aqueous cleavage of the Si-O bond of Si(OSi(OH)3)F2-OSi(OH)3 (a cluster model of SiO2) by HF with H3O⁺, 1 M pre-complexed etchant, +3 explicit H2O, associative route by LC-ωPBE-D3(BJ)/SMD//B3LYP-D4 (remark: this method missed its lab check) -> free energy of activation ΔG_act (25 °C, max. rise from reactants or any prior minimum) 52.1 kJ mol⁻¹, log₁₀(k_TST/s⁻¹) per bond (25 °C, [preassociated etchant] = 1 M) 3.7
AlMe3 adsorbed on bare TiN(111), ending in Ti, associative (non-dissociative) adsorption at 1.08 nm⁻² by rev-vdW-DF2 (remark: may include a change of the slab's magnetic state; at best metastable, as a reacted form is lower in r2SCAN+rVV10) -> shortest adsorbate–surface Al–Ti distance 2.69 Å
gas-phase ion-pair formation e⁻ + Al(O)Me → AlMe⁺ + O⁻ + e⁻ by B2GP-PLYP-D3(BJ)//ωB97X-D3(BJ) (remark: not checked against measurements) -> thermodynamic threshold (T = 0 K) 11.58 eV
amorphous In-Ga-Zn-O (In:Ga:Zn = 1:3:6), Ga atom (bonded to 4 O; 2.40 Å from the defect) at interstitial H (charge +1; as a hydroxyl; nearest metals Ga at 2.4 Å, Zn at 2.4 Å, Zn at 2.6 Å, Ga at 3.2 Å and Zn at 3.4 Å) by HSE06 on r2SCAN geometries (remark: such values missed their lab check; a learned potential made the glass; the sign means little, as η is near 1) -> ⁷¹Ga quadrupole coupling constant (C_Q) 30.8 MHz
H_i in amorphous InGaZnO4 with a low mass density of 5.24 g/cm³, O-Ga2Zn1 sites, averaged by r²SCAN (remark: a learned potential made the glass; not checked against measurements) -> relative site energy versus the average O site (q = +1) 0.07 eV
CH2C(C)C(CHC)CHCHCC on Ru(10-11) by rev-vdW-DF2 -> shortest C-Ru distance (adsorbate C, surface Ru) 1.99 Å, longest C–C bond in the adsorbed species 1.48 Å
the aqueous cleavage of the Si-N bond of Si(NHSiH3)(NH2)2-NHSiH3 (a cluster model of silicon nitride) by HF2⁻, 3 further explicit waters, etchant at 1 mol/L, associative path by r2SCAN-D4/SMD//B3LYP-D4 (remark: this method missed its lab check) -> Gibbs free energy of association of the separated reactants into the reactant complex at 25 °C 13.3 kJ mol⁻¹, free energy of the Si–F bond-forming transition state TS1 relative to the isolated reactants at 25 °C 24.3 kJ mol⁻¹, Gibbs energy change from the separated reactants to the first intermediate (adduct) at 25 °C -31.9 kJ mol⁻¹, free energy at 25 °C of the second activated complex (2 hydrogen transfers) relative to the sum of the individual reactant free energies 21.9 kJ mol⁻¹, second-intermediate free energy referenced to the free reactants (adduct, 25 °C) 22.1 kJ mol⁻¹, G_rel of the 3rd intermediate (adduct, T = 25 °C, zero at isolated reactants) 29.1 kJ mol⁻¹
unpassivated germanium (100) in the p(2×2) tilted-dimer structure, surface Ge atom (bonded to 3 Ge, and to Si of the adsorbate; 0.4 Å below the adsorbate-free surface's top heavy atom; one of 2 alike) beside reacted Si2H6 (split into 2 × SiH3 (on Ge)), at a coverage of 0.78/nm² by r2SCAN+rVV10 (remark: other products may be lower) -> length of the shortest germanium–germanium bond 2.46 Å, longest Ge–Ge bond length 2.51 Å, distance from surface Ge to the bonded Si atom of the adsorbate 2.38 Å
NiAl (Pm-3m), (3 3 -1) surface, unreconstructed, vicinal to (110), second lowest-energy edge termination in PBEsol at midway chemical potentials, whose least coordinated atom is Ni with 7 neighbours, with 0.5 fewer Al atoms per period than the crystal and its terraces would have by LDA on rescaled PBEsol geometries (remark: not checked against measurements) -> vacuum work function 4.89 eV
gas-phase reaction Al(EtCp) → Al + EtCp by RPBE//PBE0-D3(BJ) (remark: not checked against measurements) -> 298 K enthalpy of reaction 341.5 kJ mol⁻¹
4H-SiC (P63mc), substitutional Er on the Si site (Er_Si), 1×10²⁰ cm⁻³ defects of charge -1 on quasi-cubic Si sites of the 4H lattice, ignoring scattering by free carriers by r2SCAN + T-matrix and Boltzmann transport (remark: this method missed its lab check on dopants that give free carriers; the defect's scattering is probably a little low) -> mean inverse phonon lifetime at 2 THz from defect-induced force-constant changes alone 0.41 ns⁻¹, mean inverse phonon lifetime at 3 THz from defect-induced force-constant changes alone 2.6 ns⁻¹, mean inverse phonon lifetime at 4 THz from defect-induced force-constant changes alone 13 ns⁻¹, mean inverse phonon lifetime at 6 THz from defect-induced force-constant changes alone 290 ns⁻¹, mean inverse phonon lifetime at 8 THz from defect-induced force-constant changes alone 120 ns⁻¹, mean inverse phonon lifetime at 12 THz from defect-induced force-constant changes alone 50 ns⁻¹
a free-standing (111) film of 5 cation layers cut from monoclinic (P21/c) ZrO2, with 3 H2O taken up on each face per 49 Å² cell by one-shot HSE06 on r2SCAN+rVV10 orbitals and geometries (remark: not checked against measurements) -> relative energy (references: bulk monoclinic P21/c and free H2O, 0 K) 28.3 meV per cation
Cu/Pd(2 ML)/W(110) (single adatom, pseudomorphic film) by transition-state theory on RPBE with r2SCAN+rVV10's prefactor (remark: not checked against measurements; the added element's arrangement is assumed) -> hopping rate per path in the easiest direction at 25 °C 470000 s⁻¹, hopping rate per path in the easiest direction at 100 °C 1.1e+07 s⁻¹, hopping rate per path in the easiest direction at 250 °C 4.3e+08 s⁻¹, hopping rate per path in the easiest direction at 400 °C 3.2e+09 s⁻¹
gaseous WOCl, name: chlorooxotungsten by r2SCAN-D4//ωB97X-D3(BJ) (remark: not checked against measurements) -> vertical ionization energy 9.15 eV, adiabatic IP 8.47 eV, vertical electron affinity (VEA) 1.48 eV
unsupported 4-cation-layer (011) slab cleaved from ferroelectric o-HfO2 (Pca21), polar c axis, 37 Å² surface cell with 3 H2O adsorbed per face and 1 H⁺ moved from the P+ face to the P− face by r2SCAN+rVV10 (remark: not checked against measurements; some molecules are loosely bound and turn easily; sensitive to the arrangement of H; the k-mesh can miss a band edge) -> IP of the P+ surface 6.54 eV, ionization potential of the negatively polarized surface 6.68 eV, electron affinity of the positive polar surface 1.54 eV, EA (negative polar face) 1.68 eV, calculated VBM–CBM gap (counting any surface states) 5.00 eV
aqueous cleavage of the Si-O bond of Si(CH2Cl)(OH)2-OSiH3 (a cluster model of a low-k film or a silane's monolayer) by acid hydrolysis with H3O⁺, extra explicit waters: 3, etchant: 1 M, mechanism: associative by ωB97M-V/SMD//B3LYP-D4 (remark: this method missed its lab check; probably too high, as the hydronium must stay beside the bond) -> electronic energy of the reactant complex relative to the isolated reactants -39.6 kJ mol⁻¹, electronic energy of TS1 (Si–O bond formation and H transfer) relative to the separated reactants 20.3 kJ mol⁻¹, ΔE_elec of the intermediate (adduct) vs. separated reactants 16.9 kJ mol⁻¹, electronic energy of TS2 (Si-O bond cleavage and H transfer) relative to the separated reactants 26.7 kJ mol⁻¹, electronic energy of the product complex relative to the isolated reactants -15.4 kJ mol⁻¹
Li adatom on free-standing monolayer 2H-MoSe2 by r2SCAN+rVV10 -> stable charge state at midgap Fermi level 1 e
hydrogenated a-SiCN containing 21 atom % H (Si46N32C26H28 supercell), one He atom by transition-state theory on r2SCAN+rVV10 (remark: not checked against measurements; the glass is a bond-switching model; uncertain by an order of magnitude or more; a real film may be far more permeable) -> common logarithm of the infinite-dilution permeability in mol m⁻¹ s⁻¹ Pa⁻¹ at T = 25 °C (median of 5 supercells) -24.6, common logarithm of the infinite-dilution permeability in mol m⁻¹ s⁻¹ Pa⁻¹ at T = 200 °C (median of 5 supercells) -20.4, common logarithm of the infinite-dilution permeability in mol m⁻¹ s⁻¹ Pa⁻¹ at T = 400 °C (median of 5 supercells) -18.3
one scandium atom on free-standing graphene with a six-atom hole (one ring) whose 6 rim atoms are replaced by oxygen, at the site where it adsorbs by r2SCAN+rVV10 (remark: the spin state depends on the k-mesh) -> Hirshfeld moment on Sc 1.71 Bohr magnetons, total magnetic moment 1.79 Bohr magnetons
adsorbed layer of O atoms on Al/Sc-terminated Al3Sc(111), slab cell with a surface area of 1.16 nm² by RPBE//rev-vdW-DF2 (remark: not checked against measurements; may be far too high, as forms that rebuild the surface were set aside) -> adlayer formation energy per adsorbate at 14.6/nm², with gas-phase O2 as the reference state -4.18 eV
Si(100)-(2×1), with one OH and one H on each dimer, and every OH on the same side of the row, MoO2Cl2 adsorbed on a full inhibitor layer of (dimethylamino)trimethylsilane (bound by SiMe3(NMe2) + H* → SiC3H9* + C2H7N; 3.4 per nm²), 1.18 nm² cell, gas at 10 Pa by transition-state theory on optB88-vdW//r2SCAN+rVV10 (remark: not checked against measurements; with estimated vibrations) -> log10(equilibrium coverage) of the molecularly adsorbed species at 400 °C, as a fraction of sites and with reactions neglected -10.1
molybdenum silicide (MoSi2) (I4/mmm), vacancy-mediated Ti diffusion, substitutional on the Mo site, paired with V_Mo by r²SCAN (remark: this method missed its lab check; may not be converged with the cell's size; a structure wasn't relaxed in its final electronic state; an upper bound) -> E_a for diffusion at constant c_v 6.15 eV
amorphous Al2O3 with 7.2 OH/nm², reaction O-H* + MoCl5 → O-MoCl4* + HCl at a full inhibitor layer of butyltrihydroxysilane (bound by Si(nBu)(OH)3 + OH* → SiC4H11O3* + H2O; 3.6 per nm²), less one molecule per cell,, in-plane cell area 1.11 nm² by rev-vdW-DF2//r2SCAN+rVV10 (remark: not checked against measurements; a product has no bond to the surface, and might desorb; one patch of a glass that a learned potential made; the reference layer relaxed to a lower form; the slab has a lower form) -> E(adsorbed products) − E(separated reactants) -1.36 eV
clean Ru(0001) vs. amorphous HfO2 with 6.7 OH/nm², initial uptake of Hf(NO3)4 with no inhibitor, precursor gas at 10 Pa by transition-state theory on r2SCAN+rVV10 (no better than guessing on published processes) (remark: this method missed its lab check on sticking probabilities; first steps on ideal surfaces, not a film's selectivity; one patch of a glass that a learned potential made; this approach missed its lab check on selectivity; uptake on HfO2 may be too high; uptake on Ru(0001) may be too high) -> log10 uptake rate on Ru(0001) minus log10 uptake rate on HfO2 at 150 °C 0.0, log10 uptake rate on Ru(0001) minus log10 uptake rate on HfO2 at 250 °C 0.0, log10 uptake rate on Ru(0001) minus log10 uptake rate on HfO2 at 350 °C 0.0